When ordered Sn$_{0.2}$Si$_{0.8}$C (No. 119) is calculated with LDA, the average electron effective mass is 0.30 m_e.
When Cs$_2$CuInBr$_6$ (No. 139) (+1.5% (110) biaxial strain) is calculated with GGA-PBE (remark: doubtful: the k-points may have missed a band edge, or a crossing of bands), the average electron effective mass is 1.13 m_e.
We ran r²SCAN+SOC on vacancy-ordered double perovskite cesium chlorostannate and found that its average electron effective mass is 0.61 m_e.
When Y$_3$GeN$_3$O$_2$ (No. 42) (-0.75% (001) biaxial strain) is calculated with GGA-PBEsol, the average electron effective mass is 0.68 m_e.
When GaAlO$_3$ (No. 161) ((0001)-plane biaxial strain: -3%, cell clamped out of plane) is calculated with GGA-PBE, the average electron effective mass is 0.35 m_e.
We ran LDA on GeSi$_2$N$_4$ (No. 6) (remark: doubtful) and found that its average electron effective mass is 0.58 m_e.
We ran r²SCAN on Zr3Ge3N8 (R3) and found that its average electron effective mass is 2.03 m_e.
When β-zinc pyrovanadate (No. 12) ([100] axis strained by -3.6%, remaining dimensions unchanged) is calculated with rSCAN, the average electron effective mass is 1.49 m_e.
We ran GGA-PBEsol on tetragonal LiH$_2$N and found that its average electron effective mass is 0.55 m_e.
We ran GGA-PBEsol on 33R-SiC (R3m) (-1.6% uniaxial strain along [0001]) and found that its average electron effective mass is 0.49 m_e. Measurements on unstrained SiC (α, P63mc) find an electron mass of 0.6 m_e (averaged effective mass).
When laffittite (AgHgAsS$_3$) ((001)-plane biaxial strain: +1%, cell clamped out of plane) is calculated with PBE+D3(BJ), the average electron effective mass is 0.49 m_e.
When Rb$_2$TaNbO$_6$ (No. 123) is calculated with WC (remark: doubtful), the average electron effective mass is 0.40 m_e.
When LaYAl$_2$O$_6$ (No. 225) is calculated with rSCAN, the average electron effective mass is 0.51 m_e.
We ran PBE+D3(BJ) on ScB$_5$N$_6$ (No. 155) and found that its average electron effective mass is 0.69 m_e.
We ran PBE+D3(BJ) on Al4TeSeS2 (P3m1, trigonal) and found that its average electron effective mass is 0.47 m_e.
When ScInAl4N6 (Cm) is calculated with GGA-PBEsol, the average electron effective mass is 0.31 m_e.